[LAK ΔSCF on r2SCAN geometries] a-Ga-Zn-O (cation ratio Ga:Zn = 1:1), Ga atom (neighbours O at 1.81, 1.83 and 1.94 Å; H at 1.61 Å; nearest metal Ga at 3.05 Å; 1.61 Å from the defect) at an O vacancy holding two H (charge 0; as two H on metals; the missing O was bonded to 1 Ga and 2 Zn; nearest metals Ga at 1.8 Å, Zn at 2.0 Å, Zn at 2.1 Å, Zn at 2.8 Å and Zn at 3.7 Å) (remark: not checked against measurements; a learned potential made the glass): ΔEB(Ga 2p) with respect to the pristine-film Ga average = 0.27 eV
[LAK ΔSCF on r2SCAN geometries] amorphous In-Ga-Zn-O (In:Ga:Zn = 4:1:1), Ga atom (neighbours O at 1.83, 1.84 and 1.91 Å; H at 1.57 Å; nearest metal Ga at 2.98 Å; 1.57 Å from the defect) at an O vacancy with one H 3.5 Å away (charge -1; as H on metal; the missing O was bonded to 2 In and 1 Ga; the metals nearest to the vacant site are In at 1.7 Å, In at 1.8 Å, In at 2.1 Å, In at 3.0 Å and In at 3.6 Å) (remark: not checked against measurements; a learned potential made the glass; it may ionize in a larger cell; metals trap two of the electrons, and in HSE06 such forms are almost never as stable as charge +1; without the cell's charged background, about 0.2 eV higher per unit of positive charge): ΔEB(Ga 2p) with respect to the pristine-film Ga average = -0.23 eV
[PBEsol ΔSCF on HSE06 geometries] Si₃N₄/GaN (polar faces), Ga atom (bonded to 4 N at 1.85 to 1.99 Å; 2.5 Å from the defect's centre; 1.6 Å into the GaN from the interface at the N face (000-1) of GaN) at a Si dangling bond (backed by three N) (charge +1; 0.6 Å into the amorphous Si3N4 from the interface at the N face (000-1) of GaN) in a stack (remark: atoms' shifts narrowly missed their lab check; one small model of the interface): Ga 2p binding energy shift with respect to the same atom without the defect = 0.84 eV, initial-state component of the Ga 2p CLS vs. the same atom in the defect-free cell = 0.95 eV, screening part of the defect-induced Ga 2p core-level shift (same atom, with vs. without the defect) = -0.11 eV
[HSE06 ΔSCF on r2SCAN geometries] amorphous In-Ga oxide (In:Ga = 3:1), Ga atom (neighbours O at 1.81, 1.87 and 1.87 Å; H at 1.56 Å; nearest metal Ga at 3.04 Å; 1.56 Å from the defect) at an O vacancy holding one H (charge -1; as H on metal; the missing O was bonded to 2 In and 2 Ga; nearest metals Ga at 1.8 Å, In at 2.3 Å, In at 2.6 Å, Ga at 3.4 Å and Ga at 3.5 Å) (remark: not checked against measurements; a learned potential made the glass; the structure isn't a minimum in HSE06; it may ionize in a larger cell; metals trap two of the electrons, and in HSE06 such forms are almost never as stable as charge +1; includes a lasting rearrangement of the glass; without the cell's charged background, about 0.2 eV higher per unit of positive charge): ΔEB(Ga 2p) with respect to the pristine-film Ga average = -0.18 eV
[LAK ΔSCF on r2SCAN geometries] a-Ga-Zn-O (cation ratio Ga:Zn = 5:1), random atom, defect-free (remark: not checked against measurements; a learned potential made the glass): ΔEB(Ga 2p) relative to the Ga average in the defect-free film (mean of 16 sites) = -0.07 eV, Ga 2p core-level binding energy shift relative to the Ga average in the defect-free film (minimum over 16 sites) = -0.41 eV, Ga 2p BE shift vs. the defect-free film's Ga mean (highest of 16 sites) = 0.41 eV, 1σ spread of the Ga 2p core-level binding-energy shift over 16 sites = 0.24 eV, average Ga 2p binding energy shift of the 6 Ga atoms coordinated by 4 O, with respect to the Ga average in the defect-free film = -0.01 eV, average Ga 2p binding energy shift of the 10 Ga atoms coordinated by 5 O, with respect to the Ga average in the defect-free film = -0.11 eV
[HSE06 ΔSCF on r2SCAN geometries] amorphous In-Ga-Zn-O (In:Ga:Zn = 3:1:1), Ga atom (with a share of the trapped electrons; neighbours O at 1.89, 1.89 and 1.93 Å; nearest metal Ga at 2.45 Å; 4.5 Å from the defect) at interstitial H (charge -1; as a hydroxyl; nearest metals Zn at 2.5 Å, In at 2.6 Å, In at 2.6 Å, Ga at 2.6 Å and In at 2.9 Å) (remark: not checked against measurements; a learned potential made the glass; metals trap two of the electrons, and in HSE06 such forms are almost never as stable as charge +1; includes a lasting rearrangement of the glass; without the cell's charged background, about 0.2 eV higher per unit of positive charge): ΔEB(Ga 2p) with respect to the pristine-film Ga average = -0.49 eV
[r2SCAN ΔSCF on HSE06 geometries] Al2O3 on Al0.25Ga0.75N(0001), Ga atom (bonded to 3 N at 1.92 to 1.95 Å and 1 S at 2.26 Å; bonded to the added S; 1.7 Å into the Al0.25Ga0.75N from the interface at the N face (000-1) of Al0.25Ga0.75N) at an N dangling bond (backed by two Ga and one Al) with S in place of the N (charge 0; 0.6 Å into the Al0.25Ga0.75N from the interface at the N face (000-1) of Al0.25Ga0.75N) in a stack (remark: atoms' shifts narrowly missed their lab check; one small model of the interface; the glass has partly ordered): Ga 2p core-level shift relative to the mean binding energy inside defect-free Al₀.₂₅Ga₀.₇₅N = 0.26 eV
[r2SCAN ΔSCF] amorphous In-Ga-Zn-O (In:Ga:Zn = 1:4:1), Ga atom (neighbours O at 1.84, 1.85 and 1.85 Å; H at 1.54 Å; nearest metal Zn at 2.90 Å; 1.54 Å from the defect) at an O vacancy with one H 2.0 Å away (charge -1; as H on metal; the missing O was bonded to 1 In and 2 Ga; the metals nearest to the vacant site are Ga at 1.5 Å, In at 1.6 Å, Ga at 2.3 Å, Ga at 3.3 Å and Zn at 3.6 Å) (remark: not checked against measurements; a learned potential made the glass; metals trap two of the electrons, and in HSE06 such forms are almost never as stable as charge +1; without the cell's charged background, about 0.2 eV higher per unit of positive charge): ΔEB(Ga 2p) with respect to the pristine-film Ga average = -0.35 eV
[r2SCAN ΔSCF] amorphous In-Ga-Zn oxide (In:Ga:Zn = 1:3:6), Ga atom (with a share of the trapped electrons; neighbours O at 1.92, 1.93 and 1.94 Å; nearest metal Zn at 2.41 Å; 3.89 Å from the defect) at an O vacancy holding one H (charge -1; as H on metal; the missing O was bonded to 1 Ga and 3 Zn; nearest metals Ga at 1.8 Å, Zn at 2.0 Å, Zn at 2.0 Å, Zn at 2.6 Å and In at 3.3 Å) (remark: not checked against measurements; a learned potential made the glass; it may ionize in a larger cell; metals trap two of the electrons, and in HSE06 such forms are almost never as stable as charge +1; without the cell's charged background, about 0.2 eV higher per unit of positive charge): ΔEB(Ga 2p) with respect to the pristine-film Ga average = -0.86 eV
[r2SCAN ΔSCF] GaSb-I, point defect Ga(Sb), charge -2, atom: Ga with 4 Ga at 2.42 to 2.43 Å, part of the defect (remark: such values missed their lab check, which had only other elements; one k-point can split like atoms by about 0.3 eV): Ga 2p binding energy shift with respect to the pristine bulk = -1.68 eV, initial-state contribution to the Ga 2p core-level shift relative to the perfect crystal = -1.46 eV, final-state relaxation contribution to the Ga 2p BE shift from the perfect-lattice value = -0.22 eV
[r2SCAN ΔSCF] a-In-Ga-O (cation ratio In:Ga = 1:5), Ga atom (neighbours O at 1.88, 1.91, 1.94, 1.95 and 2.04 Å; nearest metal Ga at 3.13 Å), defect-free, quenched sample 3 (remark: not checked against measurements; a learned potential made the glass): ΔEB(Ga 2p) with respect to the pristine-film Ga average = -0.01 eV
[LAK ΔSCF on r2SCAN geometries] amorphous Ga2O3, Ga atom (with a share of the trapped electrons; neighbours O at 1.89, 1.92 and 2.08 Å; nearest metal Ga at 2.54 Å; 1.28 Å from the defect) at an O vacancy with one H 2.9 Å away (charge -1; as H on metal; the missing O was bonded to 3 Ga; the metals nearest to the vacant site are Ga at 1.3 Å, Ga at 1.6 Å, Ga at 2.6 Å, Ga at 3.5 Å and Ga at 3.5 Å) (remark: not checked against measurements; a learned potential made the glass; metals trap two of the electrons; without the cell's charged background, about 0.2 eV higher per unit of positive charge): ΔEB(Ga 2p) with respect to the pristine-film Ga average = -0.42 eV
[r2SCAN ΔSCF] InGaZnO₄ (amorphous, quench rate = 270 K/ps), Ga atom (neighbours O at 1.87, 1.87 and 1.87 Å; H at 1.53 Å; nearest metal Zn at 3.02 Å; 1.53 Å from the defect) at an O vacancy with one H 4.6 Å away (charge +1; as H on metal; the missing O was bonded to 1 In and 3 Zn; the metals nearest to the vacant site are Zn at 1.9 Å, Zn at 2.3 Å, In at 2.6 Å, Zn at 2.9 Å and Ga at 3.2 Å) (remark: not checked against measurements; a learned potential made the glass; includes a lasting rearrangement of the glass; without the cell's charged background, about 0.2 eV higher per unit of positive charge): ΔEB(Ga 2p) with respect to the pristine-film Ga average = -0.74 eV
[r2SCAN ΔSCF] amorphous In-Ga-Zn oxide (In:Ga:Zn = 2:3:1), Ga atom (neighbours O at 1.83, 1.86 and 1.89 Å; H at 1.62 Å; nearest metal Ga at 2.81 Å; 1.62 Å from the defect) at an O vacancy with one H 3.4 Å away (charge -1; as H on metal; the missing O was bonded to 2 In, 1 Ga and 1 Zn; the metals nearest to the vacant site are In at 1.5 Å, In at 1.8 Å, In at 2.6 Å, In at 2.8 Å and Ga at 3.4 Å) (remark: not checked against measurements; a learned potential made the glass; metals trap two of the electrons, and in HSE06 such forms are almost never as stable as charge +1; without the cell's charged background, about 0.2 eV higher per unit of positive charge): ΔEB(Ga 2p) with respect to the pristine-film Ga average = -0.20 eV
[HSE06 ΔSCF] HfO₂/GaAs(110), Ga atom (bonded to 1 O at 1.98 Å and 3 As at 2.46 to 2.48 Å; 2.5 Å from the defect's centre; 1.0 Å into the GaAs from the interface) at an As dangling bond (backed by three Ga) (charge 0; spin moment 1 μB; 1.1 Å into the GaAs from the interface) in a stack (remark: atoms' shifts narrowly missed their lab check; one small model of the interface; the mean of any spin-split line): Ga 2p binding energy shift with respect to the same atom without the defect = -0.05 eV
[HSE06 ΔSCF on r2SCAN geometries] amorphous In-Ga-Zn oxide (In:Ga:Zn = 3:2:1), nearest metal to an H on metal at interstitial H (charge -1) (remark: not checked against measurements; a learned potential made the glass; without the cell's charged background, about 0.2 eV higher per unit of positive charge; some sites include a lasting rearrangement of the glass; most sites probably have a lower form): Ga 2p BE shift vs. the defect-free film's Ga mean (average of 9 Ga sites) = -0.23 eV, minimum Ga 2p core-level binding-energy shift over 9 Ga sites (relative to the Ga mean in the defect-free film) = -0.48 eV, Ga 2p core-level binding energy shift relative to the Ga average in the defect-free film (maximum over 9 sites where the atom is Ga) = 0.06 eV, Ga 2p core-level binding energy shift relative to the Ga average in the defect-free film, averaged over the 3 sites bonded to 3 O and 1 H = -0.10 eV, Ga 2p core-level binding energy shift relative to the Ga average in the defect-free film, averaged over the 4 sites bonded to 4 O and 1 H = -0.24 eV, Zn 2p BE shift vs. the defect-free film's Zn mean (average of 7 Zn sites) = -0.15 eV
[r2SCAN ΔSCF] a-Ga-Zn-O (cation ratio Ga:Zn = 1:5), Ga atom (with a share of the trapped electrons; neighbours O at 1.89, 1.92 and 1.94 Å; nearest metal Zn at 2.46 Å; 1.58 Å from the defect) at an O vacancy holding one H (charge -1; as H on metal; the missing O was bonded to 1 Ga and 3 Zn; nearest metals Ga at 1.6 Å, Zn at 1.7 Å, Zn at 2.1 Å, Zn at 2.2 Å and Zn at 3.0 Å) (remark: not checked against measurements; a learned potential made the glass; it may ionize in a larger cell; metals trap two of the electrons, and in HSE06 such forms are almost never as stable as charge +1; without the cell's charged background, about 0.2 eV higher per unit of positive charge): ΔEB(Ga 2p) with respect to the pristine-film Ga average = -0.80 eV
[HSE06 ΔSCF] a-SiO₂/a-InGaZnO₄ stack (model 2), Ga atom (bonded to 4 O at 1.82 to 1.89 Å; 3.7 Å from the defect's centre; 1.5 Å into the amorphous InGaZnO4 from the interface) at C on O's site with added F (charge +5; 4.4 Å into the amorphous InGaZnO4 from the interface) in a stack (remark: atoms' shifts narrowly missed their lab check; one small model of the interface; includes a wider rearrangement of the stack; an unsure alignment; atoms move off their sites): ΔEB(Ga 2p) referenced to the average line position inside the a-InGaZnO₄ layer without the defect = 1.58 eV
[HSE06 ΔSCF] SiO2 on GaN(1-100), Ga atom (bonded to 1 H at 1.54 Å and 3 N at 1.96 to 2.01 Å; bonded to the added H; 0.7 Å into the GaN from the interface) at an N vacancy with added 2 H (charge +1; 0.3 Å into the amorphous SiO2 from the interface) in a stack (remark: atoms' shifts narrowly missed their lab check; one small model of the interface; atoms move off their sites; a lower structure may be missing): Ga 2p binding energy shift with respect to the same atom without the defect = 0.06 eV
[PBEsol ΔSCF on HSE06 geometries] pseudomorphic Al₀.₂₅Ga₀.₇₅N/GaN(0001), Ga atom (bonded to 1 H at 1.67 Å and 3 N at 1.92 to 1.93 Å; bonded to the added H; 0.9 Å into the GaN from the interface at the Ga face (0001) of GaN) at an N vacancy with added H (charge 0; 0.9 Å into the GaN from the interface at the Ga face (0001) of GaN) in a stack (remark: atoms' shifts narrowly missed their lab check; one small model of the interface; the alloy is an ordered stand-in): Ga 2p core-level shift relative to the mean binding energy inside defect-free GaN = 0.31 eV, Ga 2p core-level shift in the initial-state approximation, relative to the average for atoms inside the GaN in the absence of the defect = 0.54 eV, core-hole screening term in the gallium 2p photoemission shift from the mean line inside the GaN before the defect is introduced = -0.23 eV
[HSE06 ΔSCF] Al₂SiO₅/GaN(0001), Ga atom (bonded to 3 N at 1.90 to 1.94 Å and 1 S at 2.25 Å; bonded to the added S; 1.6 Å into the GaN from the interface at the N face (000-1) of GaN) at an N dangling bond (backed by three Ga) with S in place of the N (charge 0; 0.6 Å into the GaN from the interface at the N face (000-1) of GaN) in a stack (remark: atoms' shifts narrowly missed their lab check; one small model of the interface): Ga 2p core-level shift relative to the mean binding energy inside defect-free GaN = -0.09 eV
[r2SCAN ΔSCF] a-Ga-Zn-O (cation ratio Ga:Zn = 1:2), Ga atom (neighbours O at 1.85, 1.86 and 1.93 Å; H at 1.57 Å; nearest metal Zn at 3.02 Å; 1.57 Å from the defect) at an O vacancy holding two H (charge 0; as two H on metals; the missing O was bonded to 1 Ga and 3 Zn; nearest metals Ga at 1.7 Å, Zn at 2.2 Å, Zn at 2.4 Å, Zn at 2.5 Å and Zn at 3.3 Å) (remark: not checked against measurements; a learned potential made the glass; includes a lasting rearrangement of the glass): ΔEB(Ga 2p) with respect to the pristine-film Ga average = 0.05 eV
[r2SCAN ΔSCF on HSE06 geometries] Al₂O₃/In₀.₅Ga₀.₅As(001) stack (As-terminated substrate), Ga atom (bonded to 3 As at 2.45 to 2.57 Å and 1 S at 2.52 Å; bonded to the added S; 2.6 Å into the In0.5Ga0.5As from the interface) at an As dangling bond (backed by one As, one Ga and one In) with S in place of the As (charge 0; 1.3 Å into the In0.5Ga0.5As from the interface) in a stack (remark: atoms' shifts narrowly missed their lab check; one small model of the interface; the alloy is an ordered stand-in): Ga 2p core-level shift relative to the mean binding energy inside defect-free In₀.₅Ga₀.₅As = 0.15 eV
[PBEsol ΔSCF on r2SCAN geometries] zinc blende GeSi, Ga(Si)–P(Ge), an ordered alloy, charge 0, atom: Ga with 3 Ge at 2.42 to 2.43 Å and 1 P at 2.44 Å, part of the defect (remark: such values missed their lab check, which had only other elements; one k-point can split like atoms by about 0.3 eV): Ga 2p core-level binding energy shift relative to substitutional Ga on the Si site in charge state -1 = 0.60 eV
[PBEsol ΔSCF on HSE06 geometries] HfO₂/GaN(0001), Ga atom (bonded to 3 N at 1.99 to 2.00 Å; 0.0 Å from the defect's centre; 0.7 Å into the GaN from the interface at the Ga face (0001) of GaN) at a Ga dangling bond (backed by three N) (charge 0; spin moment 1 μB; 0.7 Å into the GaN from the interface at the Ga face (0001) of GaN) in a stack (remark: atoms' shifts narrowly missed their lab check; one small model of the interface; the mean of any spin-split line): Ga 2p core-level shift relative to the mean binding energy inside defect-free GaN = -0.20 eV
[r2SCAN ΔSCF] amorphous In-Ga-Zn-O (In:Ga:Zn = 2:1:1), Ga atom (with a share of the trapped electrons; neighbours O at 1.99, 2.05, 2.06 and 2.18 Å; nearest metal Ga at 2.64 Å; 1.58 Å from the defect) at an O vacancy with one H 2.1 Å away (charge -1; as H on metal; the missing O was bonded to 2 Ga and 1 Zn; the metals nearest to the vacant site are Ga at 1.6 Å, Zn at 1.9 Å, Ga at 1.9 Å, Ga at 2.7 Å and Zn at 3.4 Å) (remark: not checked against measurements; a learned potential made the glass; it may ionize in a larger cell; metals trap two of the electrons, and in HSE06 such forms are almost never as stable as charge +1; without the cell's charged background, about 0.2 eV higher per unit of positive charge): ΔEB(Ga 2p) with respect to the pristine-film Ga average = -0.23 eV
[r2SCAN ΔSCF] a-In-Ga-O (cation ratio In:Ga = 2:1), Ga atom (with a share of the trapped electrons; neighbours O at 1.88, 1.91, 1.95 and 2.11 Å; nearest metal Ga at 2.49 Å; 2.09 Å from the defect) at an O vacancy holding one H (charge -1; as H on metal; the missing O was bonded to 2 In and 2 Ga; nearest metals In at 1.9 Å, Ga at 2.1 Å, In at 2.2 Å, Ga at 2.3 Å and Ga at 3.4 Å) (remark: not checked against measurements; a learned potential made the glass; it may ionize in a larger cell; metals trap two of the electrons, and in HSE06 such forms are almost never as stable as charge +1; includes a lasting rearrangement of the glass; without the cell's charged background, about 0.2 eV higher per unit of positive charge): ΔEB(Ga 2p) with respect to the pristine-film Ga average = -0.51 eV
[LAK ΔSCF on r2SCAN geometries] a-Ga-Zn-O (cation ratio Ga:Zn = 2:1), Ga atom (with a share of the trapped electrons; neighbours O at 1.87, 1.90 and 1.93 Å; nearest metal Ga at 2.46 Å; 3.48 Å from the defect) at an O vacancy holding one H (charge -1; as H on metal; the missing O was bonded to 2 Ga and 1 Zn; nearest metals Ga at 1.6 Å, Zn at 1.8 Å, Ga at 3.1 Å, Zn at 3.4 Å and Ga at 3.5 Å) (remark: not checked against measurements; a learned potential made the glass; metals trap two of the electrons; without the cell's charged background, about 0.2 eV higher per unit of positive charge): ΔEB(Ga 2p) with respect to the pristine-film Ga average = -0.71 eV
[PBEsol ΔSCF on HSE06 geometries] Si₃N₄/Al₀.₂₅Ga₀.₇₅N (polar faces), Ga atom (bonded to 3 N at 1.95 to 2.02 Å; 1.8 Å from the defect's centre; 4.0 Å into the Al0.25Ga0.75N from the interface at the N face (000-1) of Al0.25Ga0.75N) at an N vacancy (charge -1; 3.3 Å into the Al0.25Ga0.75N from the interface at the N face (000-1) of Al0.25Ga0.75N) in a stack (remark: atoms' shifts narrowly missed their lab check; one small model of the interface): Ga 2p binding energy shift with respect to the same atom without the defect = -0.44 eV, initial-state component of the Ga 2p CLS vs. the same atom in the defect-free cell = 0.02 eV, screening part of the defect-induced Ga 2p core-level shift (same atom, with vs. without the defect) = -0.46 eV
[r2SCAN ΔSCF] amorphous In-Ga-Zn-O (In:Ga:Zn = 1:1:2), Ga atom (neighbours O at 1.83, 1.83, 1.83 and 1.93 Å; nearest metal Ga at 2.90 Å; 2.41 Å from the defect) at interstitial H (charge +1; as a hydroxyl; nearest metals Ga at 2.4 Å, Zn at 2.5 Å, Ga at 2.7 Å, Zn at 2.8 Å and In at 2.9 Å) (remark: not checked against measurements; a learned potential made the glass; without the cell's charged background, about 0.2 eV higher per unit of positive charge): ΔEB(Ga 2p) with respect to the pristine-film Ga average = 0.54 eV
[r2SCAN ΔSCF on HSE06 geometries] Al2O3 on Ga-terminated GaSb(001), Ga atom (bonded to 4 Sb at 2.63 to 2.67 Å; 6.7 Å into the GaSb from the interface) in a stack (remark: atoms' shifts narrowly missed their lab check; one small model of the interface): Ga 2p core-level shift with respect to the mean binding energy in the GaSb interior = 0.02 eV
[HSE06 ΔSCF on r2SCAN geometries] a-In-Ga-O (cation ratio In:Ga = 1:2), Ga atom (neighbours O at 1.81, 1.83, 1.83 and 1.85 Å; nearest metal Ga at 2.99 Å; 2.44 Å from the defect) at interstitial H (charge +1; as a hydroxyl; nearest metals Ga at 2.4 Å, In at 2.6 Å, In at 2.7 Å, In at 3.0 Å and Ga at 3.1 Å) (remark: not checked against measurements; a learned potential made the glass; without the cell's charged background, about 0.2 eV higher per unit of positive charge): ΔEB(Ga 2p) with respect to the pristine-film Ga average = 0.67 eV